{"compound": "Ba2CaSi2O6", "space_group": "R-3m", "system": "(0001) surface, ending in Si over Ba", "method": "r2SCAN", "mean in-plane tensile surface stress [N/m]": -0.2}